compound & space group & functional & average distance between Ta and its 8 nearest neighbours [Å] \\
\hline
W5TaMo3 & Imm2 & DFT-r2SCAN & 2.777 \\
NbTaMo7 & Fmm2 & DFT-r2SCAN & 2.779 \\